a La₄BiSb(100) slab (I4mm) (9.4 Å thick layer) was studied in DFT (PBE), where its DOS near E_F (about ±0.2 eV) equals 1.459 states/eV per atom. B2 iron rhodium (Pm3̄m) was studied in WC, where its DOS near E_F (about ±0.2 eV) equals 1.017 states/eV per atom, its mean Fermi speed equals 3.089 10⁵ m/s, its DOS spin polarization near E_F equals -72.71 % and its max. atomic spin moment m_s equals 3.158 Bohr magnetons. When FeRh (Pm-3m) is measured, the ordered moment is 3.1 μB (ordered, for Fe, ferromagnetic phase, approximate). Within DFT (PBE), a nickel subsulfide(101̄1) slab (R32) (12.2 Å thick layer) is found to have a DOS near E_F (about ±0.2 eV) of 0.537 states/eV per atom. Os₄Cd₃Si₃ (C2/m) was studied in DFT (r2SCAN), where its DOS near E_F (about ±0.2 eV) equals 0.655 states/eV per atom. A (110)-cut slab of ruthenium aluminide (≈11 Å thick, Al → Ge substitution at the outermost Al sites) was studied in DFT (PBE), where its DOS near E_F (about ±0.2 eV) equals 0.822 states/eV per atom. Within DFT (PBEsol), a pyrite-type palladium diselenide(111) slab (10.9 Å thick layer) is found to have a DOS near E_F (about ±0.2 eV) of 0.704 states/eV per atom. Within WC, a β-tin silicon(110) slab (21.9 Å thick layer) is found to have a DOS near E_F (about ±0.2 eV) of 0.387 states/eV per atom. Si₂CGe (P3m1) was studied in DFT (PBE), where its DOS near E_F (about ±0.2 eV) equals 0.250 states/eV per atom and its mean Fermi speed equals 5.652 10⁵ m/s. a manganese diselenide(001) slab (Pa3̄) (8.7 Å thick layer) was studied in DFT (PBEsol) (remark: not the ground state), where its DOS near E_F (about ±0.2 eV) equals 0.617 states/eV per atom, its DOS spin polarization near E_F equals -55.55 % and its max. atomic spin moment m_s equals 2.974 Bohr magnetons. Within r²SCAN+rVV10, a sheet of MoReS3Se (Pm) (3 layers) is found to have a DOS near E_F (about ±0.2 eV) of 0.506 states/eV per atom. The (001) surface of Co2NiCu2 (Immm) (6.2 Å film) was studied in DFT (r2SCAN), where its DOS near E_F (about ±0.2 eV) equals 0.959 states/eV per atom, its DOS spin polarization near E_F equals -69.66 % and its max. atomic spin moment m_s equals 2.027 Bohr magnetons. a CaPd₂As₂(100) slab (I4/mmm) (6.4 Å thick layer) was studied in DFT-LDA (remark: doubtful), where its DOS near E_F (about ±0.2 eV) equals 0.412 states/eV per atom.